Computed values

r2SCAN ΔSCF gives N on O's site in cubic Y2O3 (space group Ia-3) (charge -1, atom: Y with 1 N at 2.23 Å and 5 O at 2.26 to 2.38 Å, 2.2 Å from the defect) (remark: such values missed their lab check, which had only other elements) an Y 3d BE shift referenced to the same crystallographic site in the pristine host of -0.90 eV, an Y 3d core-level shift with respect to the site-averaged pristine bulk value of -0.93 eV, an initial-state term of ΔEB(Y 3d) (defective minus perfect crystal, same site) of -0.70 eV and a final-state contribution to the Y 3d core-level shift relative to the same site in the perfect crystal of -0.20 eV.